{"formula": "ZnNiYSi₂", "sg": "I-4m2", "xc": "mTASK", "mean density of states in a window of roughly ±0.4 eV centred on E_F [states/eV per atom]": 0.212}
{"formula": "Sc3InS", "sg": "Pm-3m", "case": "neutral H interstitial, 40-atom cell", "xc": "r2SCAN+D3(BJ)-ATM", "mean density of states in a window of roughly ±0.4 eV centred on E_F [states/eV per atom]": 0.561}
{"formula": "Pt₄La₃Ge₄", "sg": "Immm", "case": "neutral point defect v_{Ge} (5-fold site), 33-atom simulation cell", "xc": "PBEsol", "mean density of states in a window of roughly ±0.4 eV centred on E_F [states/eV per atom]": 0.644}
{"formula": "Mg4YCu2", "sg": "R-3m", "case": "neutral Y-on-Mg antisite (4-fold site), 28-atom cell", "xc": "PBEsol", "mean density of states in a window of roughly ±0.4 eV centred on E_F [states/eV per atom]": 0.504}